Simulation summary

Crystal, Symmetry, System, Method, Remark, Result
a (111) superlattice of perovskite SrTiO3 and SrHfO3, -, "1 and 3 cation planes in turn, stress-free, space group P21/c, pseudocubic axes a ≤ b ≤ c", PBEsol, not checked against measurements, unit cell parameter a 4.020 angstrom; b lattice parameter 4.033 angstrom; cell length c 4.033 angstrom; V per formula unit 65.37 Å3; mean bridging-anion bond angle between neighbouring octahedra 159.2 deg; maximum deviation from 90° of the angles between lattice vectors 0.1 deg
low-density non-crystalline InGaZnO₄ (mass density 5.53 g/cm³), -, "O atom (bonded to 2 In and 1 Ga at 1.83 to 2.13 Å), no defects, quench #2", LAK on r²SCAN geometries, such values missed their lab check; a learned potential made the glass, ¹⁷O C_Q 3.99 MHz
Hf₀.₅Zr₀.₅O₂/SiO₂/Si(001) stack, -, "interface 2, the first interface of SiO2 with Hf0.5Zr0.5O2", HISS, one small model of the interface; the same calculation in HSE06 missed its lab check, "valence band maximum of amorphous SiO₂ relative to that of amorphous Hf₀.₅Zr₀.₅O₂ -0.45 eV; CBO, CBM of a-Hf₀.₅Zr₀.₅O₂ minus CBM of a-SiO₂ -1.98 eV"
gas-phase dissociative electron attachment e⁻ + ZrEtCl3 → ZrEtCl2 + Cl⁻, -, -, B2GP-PLYP-D3(BJ)//ωB97X-D3(BJ), not checked against measurements, thermochemical reaction threshold ΔE(0 K) 1.64 eV
CH₃CHCHC* dissociation to CH₂CHCHC* + H* at the (211) surface of iridium, -, -, optB88-vdW//rev-vdW-DF2, not checked against measurements, "reaction energy E_rxn, non-interacting separate adsorbates -0.53 eV"
bare Pt(111), -, "ordered monolayer of the thiol C12H26S (R-SH → RS* + ½ H2, R = dodecyl), 3.75 molecules per nm², 1 per cell", BEEF-vdW on rev-vdW-DF2 geometries, not checked against measurements, reaction energy per molecule relative to the uncoated surface and gas-phase molecules (negative = favorable) -1.92 eV; work function of the unfunctionalized surface 5.91 eV
LiNbO₃, "R3c, rhombohedral", "structure type LiNbO₃, uniaxial strain ⊥ (0001), laterally clamped", r2SCAN, not checked against measurements; approximate; only a few wavevectors were tested, σ_true at first loss of stability (elastic instability) 18.4 GPa; critical engineering tensile strain εc for the first lattice instability 9.8 %
organosilicate glass (SiCOH) with CH3/Si = 2/3 (Si₂₇C₁₈O₄₅H₅₄ model), -, "reaction Si-CH3 + HF → Si-F + CH4 of one molecule with one Si-CH3 bond, scission of one 1.83 Å bond chosen for its low-lying transition state, with 3 O and 1 C around the attacked silicon and 3 H and 1 Si around the leaving carbon, whose other bonds lie 109°, 110° and 113° from it", r²SCAN+rVV10, this method missed its lab check on reaction energies; the glass is a bond-switching model, "net reaction energy (zero at infinitely separated molecule and glass, byproduct evolved as free gas, exothermic negative) -1.58 eV"
gaseous B(SiH3), -, name: (silyl)boron, ωB97X-D3(BJ), a structure keeps a stray imaginary mode, B-Si internuclear distance 2.107 angstrom
reaction Ru(PhEt)(chd)* → Ru(chd)* + PhEt* on Ru(0001) precovered with 5.0 O per nm², -, "1.59 nm² cell, PhEt: ethylbenzene, chd: 1,3-cyclohexadiene", r²SCAN+rVV10//rev-vdW-DF2, the same calculation in rev-vdW-DF2 missed its lab check on clean surfaces' barriers; the clean surface's value is doubtful; DFT didn't follow the whole path; the saddle is mainly another motion than the bond's breaking, "ETS(covered) − ETS(clean), both relative to the gas phase -0.20 eV"
otherwise H-covered 4H-SiC(000-1) with bilayer steps, -, "reaction C2H2(g) → C2H2* (addition to dangling bonds; one C atom bonds to each site) at two neighbouring atoms of a step's edge (bare Si and bare Si), 2.62 nm² cell", rev-vdW-DF2//r²SCAN+rVV10, r2SCAN+rVV10 missed its lab check on barriers; a spin crossing wasn't calculated; a structure isn't fully relaxed; its electronic state is in doubt, forward barrier from an intermediate state 0.09 eV; transition-state energy relative to the separated reactants -0.17 eV; reverse reaction barrier 3.81 eV; energetic span of the reaction path (largest rise from any state to a later one) 0.09 eV
O-enriched Ru(0001)/a-SiO₂/Ru(0001) stack (+1.1 O/nm²), -, interface no. 2, PBEsol, one small model of the interface; the same calculation in HSE06 failed its lab check on electron barriers, barrier for holes between the metal Fermi level and the oxide valence band edge 2.99 eV
Mo₂N, "I4₁/amd, tetragonal", "Si diffusion via vacancies, substituting for Mo, as a complex with a vacant Mo site", RPBE on r²SCAN geometries, "not checked against measurements; the host's order may not be its lowest; the perfect host can distort, which makes this less sure; the ideal crystal is unstable in this method; activation energies built on it missed their lab check", "migration barrier in all three dimensions 2.28 eV; peak energy of the highest impurity–vacancy exchange step, measured from the most strongly bound impurity–vacancy pair 2.08 eV"
AsGaIn≡As• centre near the interface of Al₂O₃ on As-terminated In₀.₅Ga₀.₅As(001), -, "1.4 Å into the In0.5Ga0.5As from interface 2, the lower As-terminated (001) face of In0.5Ga0.5As against Al2O3, total charge 0, reaction: As• + NH3 → As-NH2 + H", r2SCAN, "one path at one site in one model; the bonds that change differ from those named; the released atom ends up bonded, not free; the products have a lower arrangement; only H's modes are counted, with one too many at the saddle; not checked against measurements", "vibrational zero-point term in the forward activation barrier for ¹H -0.161 eV; zero-point energy correction to the forward activation energy, with deuterium -0.114 eV; zero-point contribution to the barrier of the back reaction with hydrogen -0.035 eV; change in reverse barrier height due to zero-point energy, D case -0.025 eV; ZPE correction to ΔE_rxn with ordinary hydrogen (protium) -0.126 eV; zero-point vibrational energy (ZPVE) correction to the energy of reaction, deuterium case -0.089 eV"
Zr, "P6₃/mmc, hexagonal", Ni_Zr, r2SCAN, -, "Ni site moment, m(Ni) 0.0 μB; Ω_rel -15.5 Å3; minimum Ni-Zr distance 3.03 angstrom"
amorphous oxide with a metal composition of In:Ga:Zn = 2:3:1, -, "Ga atom (bonded to 6 O; 3.79 Å from the defect) at an O vacancy holding one H (charge -1; as H on metal; the missing O was bonded to 2 In and 1 Ga; nearest metals Ga at 1.8 Å, In at 2.2 Å, In at 2.2 Å, Ga at 3.4 Å and In at 3.5 Å)", LAK on r²SCAN geometries, "such values missed their lab check; a learned potential made the glass; it may ionize in a larger cell; metals trap two of the electrons, and in HSE06 such forms are almost never as stable as charge +1; includes a lasting rearrangement of the glass", ⁷¹Ga quadrupole coupling constant (C_Q) 9.2 MHz
polar dissociation of an isolated LaH₂(NH₂) molecule to LaH(NH₂)⁺ and H⁻ by electron impact, -, -, B2GP-PLYP-D3(BJ)//ωB97X-D3(BJ), not checked against measurements, thermochemical reaction threshold ΔE(0 K) 7.50 eV
antiparallel bilayer of GaSe-type AlTe on InSe in AbbA CbbC stacking, -, "site letters run upward, cations lowercase and anions uppercase, layers constrained to equal in-plane lattice constants", HSE06 on r²SCAN+rVV10 geometries, not checked against measurements, "valence-band maximum (VBM) energy referenced to the upper vacuum level, at a fraction 0.19 of the path from Γ to K -5.666 eV; layer-resolved VBM weight (layer 1, numbered bottom to top) 23 %; layer-resolved VBM weight (layer 2, numbered bottom to top) 77 %; conduction band edge at Γ with respect to the vacuum level above the slab -4.021 eV; contribution of layer 1 from the bottom to the conduction band minimum 93 %; contribution of layer 2 from the bottom to the conduction band minimum 7 %"
Zn-Si co-doped wurtzite AlN with 8.33% Zn and 8.33% Si on the cation sites, -, "biaxially strained (0%) (0001) film, single Al₄₀Zn₄Si₄N₄₈ SQS, coherent polarization reversal through the layered hexagonal phase", LDA, the same calculation in r2SCAN+rVV10 missed its lab check; real films switch at far lower fields, "Ec,int from the path's maximum slope, forward direction 37.3 MV/cm; intrinsic coercive field from max. dE/dP along the path, backward switching 38.0 MV/cm"
monoclinic Ga₂O₃, -, "Oᵢ, charge -1, spin 1/2, about Ci symmetry, nucleus: O with 3 Ga at 1.81 to 1.95 Å, 4.59 Å from the atom with the most spin, mean of 2 alike", r²SCAN on HSE06 geometries, this charge is never the stable one, ¹⁷O CQ 6.34 MHz; atomic spin population (Voronoi partitioning) 0.012 electrons
MgCl2(10-14), -, "reaction Mg* + NMe3(g) → Mg(NMe3)* at a top Mg atom (originally bonded to 5 Cl), 1.56 nm² cell", RPBE//r²SCAN+rVV10, not checked against measurements, reaction energy of the ligand uptake step -0.35 eV
the first intermediate in the aqueous cleavage of the Si-Si bond of Si(SiH3)F2-SiH3 (a cluster model of silicon) by water, -, "3 further explicit waters, in pure water, associative path; at this point: adduct", ωB97M-V/SMD//B3LYP-D4, -, Wiberg index of the scissile Si–Si bond to the leaving group 0.92; intrinsic atomic orbital partial charge on the central silicon atom 1.18 e; IAO charge q(Si) of the leaving atom 0.32 e; Si-O WBO (newly formed bond) 0.65
bcc Mo(110) / 7.2 N atoms per nm² / hcp Ru(0001) junction, -, "stack given from the bottom upwards, 14:15 matched surface cells, coherency strain up to 1.4%, azimuthal misorientation 11° between successive crystals' close-packed rows", PBEsol, the same calculation in r2SCAN missed its lab check; an idealized interface; the parted faces rebuild, minimum work of separation 4.34 J m⁻²
polar orthorhombic (Pca21) ZrO₂ with In on 6.25% of the cation sites and Ta on 6.25% of the cation sites, -, "stress-free cell, one SQS of composition Zr₂₈In₂Ta₂O₆₄, uniform +P to -P reversal, polar ↔ spacer layers", r²SCAN+rVV10, another path to the same state is lower, transition-state volume per cation 36.15 Å3; theoretical Eg (at the transition state) 4.7 eV
CH₃CCH₂ adspecies on the Al termination of RuAl(100), -, -, r²SCAN+rVV10//rev-vdW-DF2, the same calculation in rev-vdW-DF2 missed its lab check, energy of formation from CH₄(g) and H₂(g) 3.08 eV
"chlorinated monoclinic HfO2(-111), with 9.2 Cl per nm²", -, "reaction Hf* + 4 Cl* + 2 H(Me2amd)(g) → Hf vacancy + HfCl2(Me2amd)2(g) + 2 HCl(g) (Me2amd = N,N'-dimethylacetamidinate) at a top Hf atom (originally bonded to 4 O and 3 Cl), 1.31 nm² cell", rev-vdW-DF2//r²SCAN+rVV10, r2SCAN+rVV10 missed its lab check on which materials etch; includes the strain of a crowded layer; may include a rearrangement of the surface, energy change of the overall reaction per etched atom 0.91 eV
β-N₄Si₃, "P6₃/m, hexagonal", "C_Si-C_Si complex, charge -1, spin 1/2, about C1 symmetry, nucleus: Si with 4 N at 1.72 to 1.76 Å, 2.77 Å from the atom with the most spin", r²SCAN on HSE06 geometries, this charge is never the stable one; the isotropic part lacks core polarization, ²⁹Si Fermi contact term -56.2 MHz; anisotropic part b of the silicon-29 hyperfine interaction (where A∥ = a + 2b) -3.35 MHz
bare Ta(110), -, "ordered monolayer of the phosphonic acid C6H7O3P (R-PO(OH)2 → RPO3H* + ½ H2, R = phenyl), 4.35 molecules per nm², 2 per cell", BEEF-vdW on rev-vdW-DF2 geometries, not checked against measurements, reaction energy per molecule relative to the uncoated surface and gas-phase molecules (negative = favorable) -2.86 eV; work function of the unfunctionalized surface 5.00 eV
zinc-blende SiGe, F-43m, "interstitial Fe, an ordered alloy, charge +1, spin 3/2, about C3v symmetry, nucleus: Ge with 4 Si at 2.40 to 2.44 Å and 1 Fe at 2.84 Å, 2.84 Å from the atom with the most spin, mean of 3 alike", DD-PBE0 on HSE06 geometries, the isotropic part lacks core polarization, a_iso(⁷³Ge) -3.10 MHz; uniaxial part (A∥ − A_iso)/2 of the Ge-73 hyperfine tensor 0.26 MHz
CaHgPb, "P6₃/mmc, hexagonal", crystal structure from r2SCAN, r²SCAN + Boltzmann transport with a constant relaxation time, this method missed its lab check on Hall coefficients for a constant mean free path, "low-field Hall coefficient R0 for H ∥ a at T = 295 K -4.58 ×10⁻¹⁰ m³/C; RH (ordinary, B → 0, B ∥ c, T = 295 K, negative if electron-like) -6.04 ×10⁻¹⁰ m³/C; ordinary RH at 295 K (low-field limit, directional average, negative if electron-like) -5.07 ×10⁻¹⁰ m³/C"
nitrogen substituting for oxygen in amorphous indium gallium zinc oxide (In:Ga:Zn = 5:1:3), -, "O site, original bond lengths Ga–O 1.92 Å, Zn–O 2.14 Å, In–O 2.26 and 2.28 Å", DD-PBE0, "a learned potential made the glass; not checked against measurements, and a related check on crystals missed; one site in one model", reaction energy ΔE for V_O (charge 0) + ½N₂ → filled site (charge -1) with EF at the conduction band minimum (negative if favourable) -0.87 eV; reaction energy ΔE for V_O (charge +2) + ½N₂ → filled site (charge -1) with EF at the conduction band minimum (negative if favourable) -0.96 eV
amorphous TiO₂ surface bearing 4.1 OH groups per nm², -, "reaction O-H* + Ru(tmm)(CO)3 → O-Ru(CO)3(tmm·H)* (Ru(tmm)(CO)3 = tricarbonyl(trimethylenemethane)ruthenium) at a full inhibitor layer of acetic acid (bound by AcOH + OH* → C2H3O2* + H2O; 4.1 per nm²), less one molecule per cell,, A = 1.46 nm², P = 10 Pa", transition-state theory on r²SCAN+rVV10, "not checked against measurements; one patch of a glass that a learned potential made; the product can fall back, so it assumes a further step that takes 1 s; with estimated vibrations", "log10 of the net rate per site in s⁻¹ at 150 °C, ignoring competing reactions -4.9; log10 of the net rate per site in s⁻¹ at 250 °C, ignoring competing reactions -5.3; log10 of the net rate per site in s⁻¹ at 350 °C, ignoring competing reactions -6.6"